Computed values

| compound | symmetry | system | measured | functional | result |
|---|---|---|---|---|---|
| tetragonal SrZnAsH | P4/nmm | - | - | r²SCAN | ΔH_f -0.79 eV per atom |
| (010) orthorhombic Yb₃SiO surface | Pnma | - | - | r2SCAN+rVV10 | surface energy σ 1.12 J m-2 |
| tetragonal Ca₂C | P4₂/mnm | - | - | r²SCAN | density ρ 2.14 g/cc; cohesive energy of the solid 3.71 eV per atom; DOS(E_F) 0.172 per eV per atom |
| wurtzite ZnO | P63mc | - | density = 5.66 g/cm³ (zincite, 293 K), cohesive energy = 174 kcal/mol (four-coordinate structure) | r2SCAN+rVV10 | density ρ 5.75 g/cc; energy relative to the most stable decomposition products -951 meV per atom; cohesive energy of the solid 3.91 eV per atom |
| cubic Co₃Si | Fm3̄m | - | - | revTPSS | mean atomic volume 10.4 Å3/atom |
| ZnFe2(SeO4)4 | P-1 | - | - | r2SCAN+U | density ρ 3.25 g/cc; energy relative to the most stable decomposition products 29 meV per atom |
| BaLa2UO7 | Cmcm | - | - | PBE0 | calculated bandgap energy 3.96 eV |
| stannite-type Cu₂HgSiTe₄ | - | - | - | a learned potential, on slabs that it relaxed and DFT didn't | ⟨γ⟩_Wulff (MLIP-relaxed slabs, not DFT-relaxed) 0.49 J m-2; surface area share of the dominant form in the equilibrium morphology (slabs relaxed by ML potential, not DFT) 37 %; flatness of the Wulff polyhedron based on surface slabs relaxed only with a machine-learned force field 1.22; equilibrium crystal shape (ECS) elongation from MLFF-relaxed slabs without DFT relaxation 1; Wulff shape sphericity (MLIP-relaxed slabs, no DFT relaxation) 0.94 |
| scheelite-type PbWO₄ | - | - | static permittivity = 21.4 (ceramic, microwave frequency) | r²SCAN | static dielectric constant ε_0 23.9 |
| CsNb3O6 | R-3 | - | - | r²SCAN | calculated bandgap energy 0.27 eV |
| hexagonal Ba₂ZrNbO₆ | P6̄m2 | - | - | DD-r2SCANH with spin-orbit coupling | calculated bandgap energy 2.26 eV |
| orthorhombic K₂SnO₃ | Pnma | - | - | r²SCAN | ΔH_f -1.78 eV per atom |
| (121) tetragonal Pd₄Sn surface | I4/m | - | - | r²SCAN | work function 4.87 eV |
| Al15Ti8NbO40 | Pm | - | - | HSE | mean atomic volume 10.3 Å3/atom |
| orthorhombic BaCuInS₃ | Cmcm | - | - | HSE | calculated minimum direct band gap 1.45 eV; calculated band gap in the presence of spin-orbit coupling 1.45 eV |
| NbBO4 | I41/amd | - | - | HSE | ΔH_f -2.67 eV per atom |
| Zn2Be2SeS3 | Pmn21 | - | - | r²SCAN | net magnetic moment μ 0.00 Bohr magnetons per atom |
| cubic ZrCo₄Sn | F4̄3m | - | - | r²SCAN | density ρ 8.86 g/cc; energy relative to the most stable decomposition products 103 meV per atom; cohesive energy of the solid 4.80 eV per atom; DOS(E_F) 1.08 per eV per atom |
| CsCl-type MgO | - | - | MgO (Fm-3m): formation enthalpy = -601.7 kJ/mol (298.15 K, coarse-grained) | r2SCAN0 | ΔH_f -2.18 eV per atom |
| trigonal Bi₂Cd₃I₁₂ | P3̄1m | Pb at the Bi position | - | the study of a defect (r2SCAN+rVV10, against HSE06's band edges) | E_f(defect) at E_F = (E_V + E_C)/2 for the most favorable chemical potentials 0.55 eV |
| tetragonal ordered Zr₀.₀₆₂₅Ti₀.₉₃₇₅O₂ | I4̄m2 | - | - | r²SCAN | ΔH_f -3.34 eV per atom |
| tetragonal ordered Ta₀.₇₅Nb₀.₂₅O₅As | P4 | - | - | an optimally tuned hybrid (PBE-based) | optimally tuned short-range exact-exchange fraction 24.6 %; spread Ω of the Wannier function used in the optimal tuning 1.12 Å² |
| orthorhombic Ba₄Th₃O₁₀ | Pbca | - | - | r²SCAN | compression modulus 106 GPa |
| monoclinic YHf₂Ta₆N₁₀ | Pm | - | - | r²SCAN | compression modulus 258 GPa |
| hexagonal Ti₉Ge₂N₈ | P6₃/mmc | face: (1 0 8) | - | r2SCAN, with faces that a learned potential relaxed and DFT didn't | 5 nm particle formation energy from slabs optimized with a machine learning potential rather than DFT -1.499 eV per atom |
| triclinic La₈LuSc₇SbAsSe₁₂S₈Br₂ | P1 | neutral Sc vacancy | - | r²SCAN | change in net magnetic moment per vacancy 1 μ_B |
| (101̄2) hexagonal Hf₃Mo₂Si₃ surface | P6₃/mcm | - | - | r²SCAN | work function 4.14 eV |
| tetragonal TaW₂Ir | P4/nmm | - | - | r²SCAN | net magnetic moment μ 0.00 Bohr magnetons per atom |
| BeSnAsP | Cc | - | - | r²SCAN | net magnetic moment μ 0.00 Bohr magnetons per atom |
| Sr2(CN2)F2 | Cmce | - | - | G0W0@r2SCAN | calculated fundamental band gap from G₀W₀ 6.41 eV |
| B2 YRh | Pm-3m | (211) surface | - | r²SCAN | surface energy σ 1.48 J m-2 |
| Ruddlesden-Popper BaLa₂Fe₂O₇ | - | - | - | r2SCAN+U | density ρ 6.57 g/cc; energy relative to the most stable decomposition products -15 meV per atom |